HISS predicts that Li2Ga2S3Se [C2, No. 5] has a transverse speed of sound in a polycrystal of 2.727 km/s and an elastic Debye temperature of 330.7 K.
DFT-PBEsol predicts that IrBiS [Pca21, No. 29] has a transverse speed of sound in a polycrystal of 2.541 km/s and an elastic Debye temperature of 313.6 K.
DFT-PBEsol predicts that ordered Mg0.75Cd0.25Se [P-43m, No. 215] has a transverse speed of sound in a polycrystal of 1.964 km/s and an elastic Debye temperature of 220.4 K.
DFT-PBEsol gives GaPSSe3 [P1, No. 1] a transverse speed of sound in a polycrystal of 1.879 km/s and an elastic Debye temperature of 213.0 K.